Simulation summary

The band of the scissor of CH2 bonded to C and Si (one mode per cell) at the reacting site before the step O-H* + O-Si(nPr)Cl2* → (O)2Si(nPr)Cl* + HCl (earlier: Si(nPr)Cl3 binds at O-H and loses Cl as HCl) on amorphous SiO2 with 4.1 OH per nm² (1.5 nm² cell) was studied in r²SCAN+rVV10 (remark: such values missed their lab check in r2SCAN+rVV10; one small patch, and a learned potential made the glass), where its harmonic wavenumber equals 1417 cm-1 and its harmonic frequency with H replaced by D equals 1048 cm-1.
The band of the Si-N stretch of NH2 bonded to Si (2 modes per cell) at the reacting site before the step N-H* + SiMe3Cl → N-SiMe2Cl* + CH4 on β-Si₃N₄(0001) surface terminated with 6.0 NH₂ and 6.0 NH per nm² (in-plane cell area of 1.5 nm²) was studied in HSE06-D3(BJ) (remark: such values missed their lab check in r2SCAN+rVV10), where its harmonic freq. (intensity-weighted avg.) equals 850 cm-1.
Within HSE06 at r²SCAN's lattice, a F–Ti defect pair (F_O–Ti_Hf) in HfSiO₄ (I4₁/amd, #141) (charge 0, Cs symmetry, local vibrational mode: the only one, mainly a stretch of Si-F, in a phonon gap) (remark: its lab check passed, but had no case like this) is found to have a harmonic wavenumber of 757 cm-1.
Within RPBE at r²SCAN's lattice, a Ge–C defect pair (Ge_C–Cᵢ) in C (Fd3̄m, #227) (charge -1, Cs symmetry, local vibrational mode: the highest of 5 found about its light atoms, mainly a stretch of C-C) (remark: the defect has a further local mode, which wasn't calculated) is found to have a harmonic wavenumber of 1828 cm-1.
Within r²SCAN+rVV10, the band of the antisymmetric C-H stretch of CH3 bonded to C (4 modes per cell) at the reacting site before the step ZnEt* → Zn* + Et* (earlier: ZnEt2 dissociates at its bond to Et) on bare iridium (111) substrate (in-plane cell area of 1.0 nm²) (remark: such values missed their lab check in r2SCAN+rVV10; noisy force constants) is found to have a harmonic freq. (intensity-weighted avg.) of 3033 cm-1, a fundamental frequency in the Morse oscillator model of 2901 cm-1 and a harmonic frequency with H replaced by D of 2243 cm-1.
The band of the antisymmetric Hf-O stretch of O bonded to three Hf (mixed with the antisymmetric Hf-O stretch of O bonded to two Hf; skeletal bend at Hf bonded to seven O; one mode per cell) at the reacting site after the step (O)2HfCl2* + H2O → (O)2HfCl(OH)* + HCl (earlier: HfCl4 binds at O-H and loses Cl as HCl, then the grafted group loses Cl as HCl to another O-H) on OH-covered monoclinic HfO₂(1̄11) (2.3 terminal OH nm⁻², 2.3 bridging OH nm⁻²) (in-plane cell area of 1.3 nm²) was studied in rev-vdW-DF2 (remark: such values missed their lab check in r2SCAN+rVV10; the product may have lower forms), where its harmonic wavenumber equals 822 cm-1.
Within r²SCAN+rVV10, the band of the bend of OH bonded to Ga (mixed with the bend of OH bonded to two Zn; one mode per cell) at the reacting site before the step O-SiH2(NEt2)* + H2O → O-SiH2(OH)* + HNEt2 (earlier: SiH2(NEt2)2 binds at O-H and loses NEt2 as HNEt2) on amorphous InGaZnO₄ surface carrying 6.9 × 10¹⁴ OH/cm² (in-plane cell area of 1.2 nm²) (remark: such values missed their lab check in r2SCAN+rVV10; one small patch, and a learned potential made the glass) is found to have a harmonic wavenumber of 826 cm-1.
Si on C's site next to interstitial N in 4H-SiC (P63mc) (4H polytype, charge +1, C1 symmetry, local vibrational mode: the 3rd highest of 5, in a phonon gap) was studied in RPBE at r²SCAN's lattice (remark: its lab check passed, but had no case like this), where its harmonic wavenumber equals 672 cm-1.
The band of the antisymmetric Mo-C stretch of C bonded to Co, three Mo and O (mixed with the Co-C stretch of C bonded to Co, three Mo and O; the lower in wavenumber of 2 such; one mode per cell) at the reacting site after the step CoCp(CO)2 → Co(C5H5)(CO)* + CO* on bare molybdenum (110) substrate (in-plane cell area of 1.1 nm²) was studied in GGA-PBEsol (remark: such values missed their lab check in r2SCAN+rVV10; the product may have lower forms), where its harmonic wavenumber equals 309 cm-1.
A Sc–N defect pair (Sc_Ga–Nᵢ) in hexagonal GaN (charge +2, Cs symmetry, local vibrational mode: the highest of 3, mainly a stretch of N-N) was studied in RPBE at r²SCAN's lattice, where its harmonic wavenumber equals 1777 cm-1.
The band of the symmetric Si-H stretch of SiH2 bonded to two Si (one mode per cell) at the reacting site after the step Si2H6(g) → Si2H5* + H* (at the two atoms of one dimer (bare Si and bare Si)) on clean 2×1-reconstructed Si₀.₅Ge₀.₅(001) surface (in-plane cell area of 2.5 nm²) was studied in r²SCAN+rVV10 (remark: the product may have lower forms), where its harmonic wavenumber equals 2179 cm-1, its fundamental frequency in the Morse oscillator model equals 2100 cm-1 and its harmonic frequency with H replaced by D equals 1559 cm-1.
Within r²SCAN+rVV10, the band of the skeletal bend at N bonded to two C and Si (mixed with the motion of the slab's own bonds; one mode per cell) at the reacting site after the step HfCp(NMe2)3 → Hf(C5H5)(NMe2)2* + NMe2* on clean p(2×2)-reconstructed Si(100) surface with asymmetric dimers (in-plane cell area of 1.2 nm²) (remark: the product may have lower forms) is found to have a harmonic wavenumber of 393 cm-1 and a harmonic frequency with H replaced by D of 338 cm-1.